[LAK + Landauer transport] tantalum impurity at the Σ5 (310)[001] symmetric tilt boundary in fcc rhodium, substituted for Rh, areal solute concentration 1.09 atoms/nm² (remark: the same calculation in r2SCAN missed its lab check on pure metals' clean boundaries; may not be converged): added area-specific resistance vs. the undoped boundary = 0.039 fΩ m², areal resistance = 0.542 fΩ m², mean probability of electron backscattering at the interface = 56.3 %, Landauer G/A = 1.040 ×10¹⁵ S/m²
[LAK + Landauer transport] interstitial O impurity at a Σ17 asymmetric high-angle grain boundary in bcc Mo (61.9°, (1 -5 5)/(-7 -1 1)), MLFF-screened site, rank 1 out of 60 counting from the most stable, areal solute concentration 0.71 atoms/nm² (remark: the same calculation in r2SCAN missed its lab check on pure metals' clean boundaries; the solute changed the boundary's structure): added area-specific resistance vs. the undoped boundary = 0.085 fΩ m², areal resistance = 1.11 fΩ m², mean electron reflectivity seen from the (1 -5 5) grain = 55.1 %, mean electron reflectivity seen from the (-7 -1 1) grain = 57.7 %, Landauer G/A = 0.5080 ×10¹⁵ S/m²
[LAK + Landauer transport] Sc-doped (10-12)[1-210] symmetric tilt grain boundary in hcp Ru, substituted for Ru, areal solute concentration 5.84 atoms/nm² (remark: the same calculation in r2SCAN missed its lab check on pure metals' clean boundaries; may not be converged): added area-specific resistance vs. the undoped boundary = 0.122 fΩ m², areal resistance = 0.672 fΩ m², mean probability of electron backscattering at the interface = 54.0 %, Landauer G/A = 0.8034 ×10¹⁵ S/m²
[PBEsol + Landauer transport] O_i at the Σ9(221)[1-10] STGB in RuAl (CsCl type), solute coverage 1.25 atoms/nm² (remark: the same calculation in r2SCAN missed its lab check on pure metals' clean boundaries; may not be converged): added area-specific resistance vs. the undoped boundary = 0.135 fΩ m², areal resistance = 0.954 fΩ m², mean probability of electron backscattering at the interface = 56.8 %, Landauer G/A = 0.5951 ×10¹⁵ S/m²